r2SCAN+D3(BJ) run on monoclinic AsS2 (space group C2/m) finished: density = 3.590 g/cm³, mean distance to the nearest neighbour = 2.183 Å, lattice constant a = 14.65 Å, lattice constant b = 3.683 Å, lattice constant c = 11.41 Å, β of the conventional cell = 123.3 °
HSE06 hybrid DFT run on hexagonal Sc3In (remark: without LO-TO splitting) finished: highest zone-center phonon frequency = 246 cm⁻¹
HISS run on cubic MgSr2Zn intermetallic (space group Fm-3m), in the MgLa2Zn lattice finished: calculated band gap = 0.00 eV
PET-MAD-S 1.6 (machine-learned potential) run on LiAgGa2S4 (space group I-4) finished: bulk modulus = 53 GPa
r2SCAN-L run on hexagonal ScZn2Al3 intermetallic (space group P6/mmm) finished: density of states within about 0.2 eV of the Fermi level = 0.469 states/eV per atom
BLYP run on Cu4Ag4Ge (space group I4/mmm) (remark: doubtful: it includes the strain energy of another functional's geometry) finished: formation energy = 0.22 eV per atom
PBEsol+DMFT run on orthorhombic FeAs2O (space group Pmc21), [100] axis strained uniaxially by -2.4% finished: largest lasting moment of a d shell in the paramagnet = 3.760 μB, largest instantaneous moment of a d shell = 3.801 μB
r2SCAN+rVV10 run on hexagonal barium palladium arsenide BaPdAs (space group P-6m2) finished: formation energy = -1.07 eV per atom
PET-MAD-S 1.6 (machine-learned potential) run on monoclinic Pb5SSe4 (space group C2/m) finished: bulk modulus = 49 GPa
SCAN+rVV10 run on trigonal lanthanum silver cadmium arsenide LaAgCdAs2 (space group P3m1) finished: calculated band gap = 0.77 eV
DFT (PBEsol) run on trigonal Ti2V intermetallic (space group P-3m1) (remark: without LO-TO splitting) finished: highest zone-center phonon frequency = 179 cm⁻¹
r2SCAN meta-GGA run on tetragonal Mn3FeNi2 intermetallic (space group P4/mmm) finished: lattice constant a = 2.859 Å, lattice constant c = 9.301 Å, density = 7.382 g/cm³, mean distance to the nearest neighbour = 2.531 Å, shortest distance from Ni to its first shell of neighbours = 2.509 Å, longest distance from Ni to its first shell of neighbours = 3.165 Å
HSE06 hybrid DFT run on V2Al3 (space group C2/m), +2% uniaxial strain along [001], other dimensions held finished: density of states within about 0.2 eV of the Fermi level = 0.225 states/eV per atom, energy relative to the unstrained cell = 4.644 meV/atom, uniaxial stress, positive in tension = 5.118 GPa
BEEF-vdW run on TiPtSSe3 (space group Pm), +1.5% biaxial strain in the (100) plane finished: energy relative to the unstrained cell = 3.854 meV/atom, mean in-plane stress, positive in tension = 1.794 GPa
revPBE0 run on orthorhombic SrB2Se4 (space group Cccm) finished: volume = 23.4 Å³ per atom
PET-MAD-S 1.6 (machine-learned potential) run on tetragonal lithium bismuth sulfide Li3BiS4 (space group I-42m) finished: volume = 22.5 Å³ per atom
DFT (PBEsol) run on CdGe2 (space group R-3m) finished: volume = 21.9 Å³ per atom
DD-RSH-CAM run on Ti4Pt4Pb3Si (space group Amm2), on the lattice of Ti4Pt4Ge3Si finished: calculated smallest direct gap = 0.976 eV
DFT (PBEsol) run on orthorhombic Hf3SiO8 (space group Immm) finished: mean distance from Hf to its 6 nearest neighbours = 2.068 Å
rVV10 run on PbHg2ZnTe2S2 (space group Pmm2) finished: volume = 32.2 Å³ per atom
MACE-MPA-0 (machine-learned potential) run on hexagonal tantalum tin selenide TaSnSe2 (space group P-6m2), [1-100] axis strained uniaxially by -0.75% finished: volume = 24.0 Å³ per atom
HSE06 hybrid DFT run on TaB (space group Cmcm), +0.75% uniaxial strain along [001] (remark: without LO-TO splitting) finished: highest zone-center phonon frequency = 595 cm⁻¹
HSE06+D3(BJ) run on trigonal TiSSe (space group P-3m1) finished: density of states within about 0.2 eV of the Fermi level = 0.077 states/eV per atom
PBEsol+DMFT run on Co4Si (space group I4/m) finished: largest lasting moment of a d shell in the paramagnet = 0.471 μB, largest instantaneous moment of a d shell = 1.502 μB, mass enhancement of the quasiparticles = 1.806
PET-MAD-S 1.6+D3(BJ) (machine-learned potential) run on Li2CdSiSe2Te2 (space group Fmm2) finished: volume = 26.3 Å³ per atom
r2SCAN meta-GGA run on trigonal Pb3S2Se (space group P-3m1) (remark: without LO-TO splitting) finished: highest zone-center phonon frequency = 232 cm⁻¹
r2SCAN+rVV10 run on tetragonal Sc2VZn intermetallic (space group P4/mmm) (remark: not the ground state; doubtful) finished: calculated band gap = 0.00 eV
r2SCAN meta-GGA run on tetragonal copper indium gallium selenide Cu2InGaSe4 (space group I-4) finished: shear modulus (Hill average) = 27.03 GPa, Young's modulus (Hill average) = 71.09 GPa, highest zone-centre vibration of the computed cell = 232.0 cm⁻¹, energy of mixing from CuGaSe2 and CuInSe2 in the I-42d structure = 3.545 meV/atom, Poisson's ratio (Hill average) = 0.315, longitudinal speed of sound in a polycrystal = 4.223 km/s
r2SCAN+D3(BJ)-ATM run on hexagonal cesium lutetium oxide CsLuO2 (space group P63/mmc) finished: lowest optical phonon at the zone centre (negative if imaginary) = 35.31 cm⁻¹, mean electronic relative permittivity = 3.945, long-wavelength refractive index (mean over directions) = 1.986, birefringence (extraordinary less ordinary index) = -0.049
r2SCAN meta-GGA run on anti-CdI2-type Ti2O finished: volume = 12.1 Å³ per atom
DFT-LDA run on CdSn2Br6 (space group C2/m) finished: mean electron effective mass = 0.47 electron masses
DFT (PBEsol) run on A-type Y2O3 (space group P-3m1), +2.25% uniaxial strain along [1-100] finished: energy relative to the unstrained cell = 1.567 meV/atom, uniaxial stress, positive in tension = 1.579 GPa